Calculated properties

crystal & system & method & remark & result \\
\hline
*MoO2Cl2 → *MoOCl2 + *O on Mo(110) predosed with oxygen to 10.7 atoms nm⁻² & lateral cell area: 1.12 nm² & harmonic transition-state theory on optB88-vdW//rev-vdW-DF2 & the same calculation in rev-vdW-DF2 missed its lab check on clean surfaces' barriers; the layer rearranges into a higher form than its reference, and a lower one may exist; an adsorbed state may be short-lived; it may split as it lands; the layer has a lower arrangement that the search missed; the barrier may be far too high, as the path may not begin at the reactant's lowest pose; may be too fast, as any rise to the separated fragments isn't counted & log10 of the forward rate constant in s⁻¹ (200 °C) 6.7; log10 of the forward rate constant in s⁻¹ (300 °C) 7.7; log10 of the forward rate constant in s⁻¹ (400 °C) 8.5 \\
the reaction Rh(cod)* + O* → Rh(cyclo[CH2CH2CHCHCH2CHCHCH])* + OH* on Rh(211) & cod: 1,5-cyclooctadiene & harmonic transition-state theory on optB88-vdW//rev-vdW-DF2 & the same calculation in rev-vdW-DF2 missed its lab check on barriers & log10 of the forward rate constant in s⁻¹ (200 °C, per site at unit coverages) 2.1; log10 of the forward rate constant in s⁻¹ (300 °C, per site at unit coverages) 4.0; log10 of the forward rate constant in s⁻¹ (400 °C, per site at unit coverages) 5.3; log10 of the backward rate constant in s⁻¹ (300 °C, per site at unit coverages) 2.1 \\
Ni(PF3)4* → Ni(PF3)3* + PF3* reaction on nickel-terminated δ-Ni2Si(100) (axes b < a < c) & - & harmonic transition-state theory on RPBE//rev-vdW-DF2 & the barrier may be too low, as DFT didn't follow the whole path; no saddle, as the path falls straight to the products; a reactant or product has no intact minimum; the reactant is unbound in this method, so this means little & log10 of the forward rate constant in s⁻¹ (200 °C) 5.3; log10 of the forward rate constant in s⁻¹ (300 °C) 6.4; log10 of the forward rate constant in s⁻¹ (400 °C) 7.1 \\
the reaction AlH3I* → AlH2I* + H* on Al-terminated Al3Ti(110) & - & harmonic transition-state theory on optB88-vdW//rev-vdW-DF2 & the same calculation in rev-vdW-DF2 missed its lab check on barriers & log10 of the forward rate constant in s⁻¹ (200 °C) 12.5; log10 of the forward rate constant in s⁻¹ (300 °C) 12.7; log10 of the forward rate constant in s⁻¹ (400 °C) 12.8; log10 of the backward rate constant in s⁻¹ (300 °C, per site at unit coverages) 12.0 \\
CHCOH(ads) → CHCO(ads) + H(ads) on the Cu(111) surface & - & harmonic transition-state theory on r²SCAN+rVV10//rev-vdW-DF2 & the same calculation in rev-vdW-DF2 missed its lab check on barriers; a much lower path may exist & log10 of the forward rate constant in s⁻¹ (200 °C) -0.1; log10 of the forward rate constant in s⁻¹ (300 °C) 2.4; log10 of the forward rate constant in s⁻¹ (400 °C) 4.2; log10 of the backward rate constant in s⁻¹ (300 °C, per site at unit coverages) -1.1; log10 of the reaction probability per collision from the gas (300 °C) 0.0 \\
the reaction CCCO* → C2* + CO* on Ru(10-15) & - & harmonic transition-state theory on optB88-vdW//rev-vdW-DF2 & the same calculation in rev-vdW-DF2 missed its lab check on barriers & log10 of the forward rate constant in s⁻¹ (200 °C) 10.7; log10 of the forward rate constant in s⁻¹ (300 °C) 11.2; log10 of the forward rate constant in s⁻¹ (400 °C) 11.5; log10 of the backward rate constant in s⁻¹ (300 °C, per site at unit coverages) 2.9 \\
fragmentation of adsorbed Al(C2H5)2(CH3) into Al(C2H5)(CH3) and C2H5 adspecies on Al-terminated Al3Ta(110) & - & harmonic transition-state theory on RPBE//rev-vdW-DF2 & - & log10 of the forward rate constant in s⁻¹ (200 °C) 11.7; log10 of the forward rate constant in s⁻¹ (300 °C) 11.9; log10 of the forward rate constant in s⁻¹ (400 °C) 12.1; log10 of the backward rate constant in s⁻¹ (300 °C, per site at unit coverages) 8.8; log10 of the reaction probability per collision from the gas (300 °C) -7.0 \\
Langmuir–Hinshelwood step Zn(C2H5)2F* + WF5* → W(C2H5)F5* + Zn(C2H5)F* on W(110) & - & harmonic transition-state theory on rev-vdW-DF2 & this method missed its lab check on barriers; an adsorbate has partly split; a reactant or product has no intact minimum; further bonds break past the saddle & log10 of the forward rate constant in s⁻¹ (200 °C, per site at unit coverages) 1.2; log10 of the forward rate constant in s⁻¹ (300 °C, per site at unit coverages) 3.2; log10 of the forward rate constant in s⁻¹ (400 °C, per site at unit coverages) 4.6 \\
the reaction Mo(NH3)Cl* → Mo(HCl)(NH2)* on Mo/N-terminated β-Mo2N(001) & - & harmonic transition-state theory on optB88-vdW//rev-vdW-DF2 & the same calculation in rev-vdW-DF2 missed its lab check on barriers; only an estimate, as no saddle converged & log10 of the forward rate constant in s⁻¹ (200 °C) -6.5; log10 of the forward rate constant in s⁻¹ (300 °C) -3.0; log10 of the forward rate constant in s⁻¹ (400 °C) -0.5; log10 of the backward rate constant in s⁻¹ (300 °C) 10.3 \\
CH3N(C)CHCN(CH)CH3(ads) → CH3N(C)CHCN(C)CH3(ads) + H(ads) on the Co(0001) surface & - & harmonic transition-state theory on RPBE//rev-vdW-DF2 & - & log10 of the forward rate constant in s⁻¹ (200 °C) 11.2; log10 of the forward rate constant in s⁻¹ (300 °C) 11.6; log10 of the forward rate constant in s⁻¹ (400 °C) 11.9; log10 of the backward rate constant in s⁻¹ (300 °C, per site at unit coverages) 8.1 \\
dissociation of adsorbed IrF6 into adsorbed IrF5 and F on CH3-precovered Ir(111) (5.8 CH3 per nm²) & lateral cell area: 1.03 nm² & harmonic transition-state theory on r²SCAN+rVV10//rev-vdW-DF2 & the same calculation in rev-vdW-DF2 missed its lab check on clean surfaces' barriers; the saddle has no imaginary mode on a rigid slab; may be too fast, as any rise to the separated fragments isn't counted & log10 of the forward rate constant in s⁻¹ (200 °C) 9.2; log10 of the forward rate constant in s⁻¹ (300 °C) 9.7; log10 of the forward rate constant in s⁻¹ (400 °C) 10.1; log10 of the reaction probability per collision from the gas (300 °C, if the layer doesn't block it) 0.0 \\
elementary step C2H6* → 2CH3* on HfN(100) (Hf/N-terminated) & - & harmonic transition-state theory on optB88-vdW//rev-vdW-DF2 & the same calculation in rev-vdW-DF2 missed its lab check on barriers; the program warned about an electronic state & log10 of the forward rate constant in s⁻¹ (200 °C) -9.5; log10 of the forward rate constant in s⁻¹ (300 °C) -5.7; log10 of the forward rate constant in s⁻¹ (400 °C) -3.0; log10 of the backward rate constant in s⁻¹ (300 °C, per site at unit coverages) -13.6; log10 of the reaction probability per collision from the gas (300 °C) -17.4 \\
hydrogen transfer from adsorbed SiH2N(C(CH3)(NCH3))(CH3) to the Si-terminated (111) face of NiSi2 (forming SiHN(C(CH3)(NCH3))(CH3)* + H*) & - & harmonic transition-state theory on r²SCAN+rVV10//rev-vdW-DF2 & the same calculation in rev-vdW-DF2 missed its lab check on barriers & log10 of the forward rate constant in s⁻¹ (200 °C) 7.4; log10 of the forward rate constant in s⁻¹ (300 °C) 8.3; log10 of the forward rate constant in s⁻¹ (400 °C) 9.0; log10 of the backward rate constant in s⁻¹ (300 °C, per site at unit coverages) 7.2 \\
surface reaction CH2NH_ads → CH2N_ads + H_ads on NiSi(111), Ni/Si termination & - & harmonic transition-state theory on rev-vdW-DF2 & this method missed its lab check on barriers & log10 of the forward rate constant in s⁻¹ (200 °C) -0.6; log10 of the forward rate constant in s⁻¹ (300 °C) 1.9; log10 of the forward rate constant in s⁻¹ (400 °C) 3.6; log10 of the backward rate constant in s⁻¹ (300 °C, per site at unit coverages) 0.4; log10 of the reaction probability per collision from the gas (300 °C) 0.0 \\
the reaction Ti(N(CH3)2)4* → Ti(N(CH3)2)3* + N(CH3)2* on Si-terminated C49-TiSi2(021) (axes a < c < b) & - & harmonic transition-state theory on r²SCAN+rVV10//rev-vdW-DF2 & the same calculation in rev-vdW-DF2 missed its lab check on barriers & log10 of the forward rate constant in s⁻¹ (200 °C) 8.5; log10 of the forward rate constant in s⁻¹ (300 °C) 9.3; log10 of the forward rate constant in s⁻¹ (400 °C) 9.9; log10 of the backward rate constant in s⁻¹ (300 °C, per site at unit coverages) -2.0; log10 of the reaction probability per collision from the gas (300 °C) 0.0 \\
splitting of chemisorbed SiHI2 into adsorbed SiHI and an iodine adatom on Si-terminated CoSi2(111) & - & harmonic transition-state theory on RPBE//rev-vdW-DF2 & - & log10 of the forward rate constant in s⁻¹ (200 °C) 11.9; log10 of the forward rate constant in s⁻¹ (300 °C) 12.0; log10 of the forward rate constant in s⁻¹ (400 °C) 12.1; log10 of the backward rate constant in s⁻¹ (300 °C, per site at unit coverages) 7.9 \\
surface step RhCl(CO)2* + AlCl2* → Rh(CO)2* + AlCl3* on the Al/Rh-terminated (110) face of RhAl & - & harmonic transition-state theory on rev-vdW-DF2 & this method missed its lab check on barriers; close to its periodic image, so may depend on the cell's size; the saddle is only one stage's, and another may be higher; DFT didn't follow the whole path & log10 of the forward rate constant in s⁻¹ (200 °C, per site at unit coverages) 12.4; log10 of the forward rate constant in s⁻¹ (300 °C, per site at unit coverages) 12.3; log10 of the forward rate constant in s⁻¹ (400 °C, per site at unit coverages) 12.2; log10 of the backward rate constant in s⁻¹ (300 °C, per site at unit coverages) 7.3 \\
the reaction HCO* → CO* + H* on Al-terminated θ-CuAl2(001) & - & harmonic transition-state theory on rev-vdW-DF2 & this method missed its lab check on barriers & log10 of the forward rate constant in s⁻¹ (200 °C) -1.5; log10 of the forward rate constant in s⁻¹ (300 °C) 1.3; log10 of the forward rate constant in s⁻¹ (400 °C) 3.3; log10 of the backward rate constant in s⁻¹ (300 °C, per site at unit coverages) 11.1 \\
Rh(CO)2 dissociation into Rh(CO) and CO on the Si-terminated (011) surface of MnP-type RhSi (lattice axes b < a < c) & - & harmonic transition-state theory on optB88-vdW//rev-vdW-DF2 & the same calculation in rev-vdW-DF2 missed its lab check on barriers & log10 of the forward rate constant in s⁻¹ (200 °C) 3.5; log10 of the forward rate constant in s⁻¹ (300 °C) 5.1; log10 of the forward rate constant in s⁻¹ (400 °C) 6.2; log10 of the backward rate constant in s⁻¹ (300 °C, per site at unit coverages) 10.2 \\
splitting of Al(C2H5)3* into Al(C2H5)2* and C2H5* on Al-terminated γ-TiAl(110) & - & harmonic transition-state theory on optB88-vdW//rev-vdW-DF2 & the same calculation in rev-vdW-DF2 missed its lab check on barriers; it probably has a faster way to split; a reactant or product has no intact minimum & log10 of the forward rate constant in s⁻¹ (200 °C) 12.5; log10 of the forward rate constant in s⁻¹ (300 °C) 12.5; log10 of the forward rate constant in s⁻¹ (400 °C) 12.6; log10 of the reaction probability per collision from the gas (300 °C) 0.0 \\